Calculated properties

Within DFT (LDA), a parallel bilayer of WSi2N4 sliding from AbBcBbA BcCaCcB to AbBcBbA CaAbAaC stacking (at -2% biaxial strain, sites lettered from the bottom, anions in capitals) (remark: not checked against measurements) is found to have a shear domain wall energy (Frenkel-Kontorova model) of 1.378 eV/nm, a tensile DW energy (FK model) of 2.365 eV/nm and a Frenkel–Kontorova width of a tensile-type domain wall of 15.21 nm.
a bilayer of MoSSe (S-Mo-Se from the bottom) on MoSSe (Se-Mo-S from the bottom) sliding from AbA BcB to AbA CaC stacking (under a vertical pressure of 8 GPa, sites lettered from the bottom, anions in capitals) was studied in rev-vdW-DF2 (remark: not checked against measurements; sensitive to the choice of valence shells), where its shear domain wall energy (Frenkel-Kontorova model) equals 1.785 eV/nm, its tensile DW energy (FK model) equals 2.865 eV/nm and its Frenkel–Kontorova width of a tensile-type domain wall equals 3.15 nm.
Within optB86b-vdW, WSSe bilayer sliding from AbA BcB to AbA CaC stacking, lower layer S-W-Se and upper layer Se-W-S from the bottom (under a vertical pressure of 8 GPa, sites lettered from the bottom, anions in capitals) (remark: not checked against measurements; sensitive to the choice of valence shells) is found to have a shear domain wall energy (Frenkel-Kontorova model) of 1.876 eV/nm, a tensile DW energy (FK model) of 2.953 eV/nm and a Frenkel–Kontorova width of a tensile-type domain wall of 3.37 nm.
Within rev-vdW-DF2, a bilayer of BiTeI (Te-Bi-I from the bottom) on BiTeI (I-Bi-Te from the bottom) sliding from AcB CaB to AcB AbC stacking (sites lettered from the bottom, anions in capitals) (remark: not checked against measurements; sensitive to the choice of valence shells) is found to have a shear domain wall energy (Frenkel-Kontorova model) of 0.585 eV/nm, a tensile DW energy (FK model) of 0.974 eV/nm and a Frenkel–Kontorova width of a tensile-type domain wall of 3.90 nm.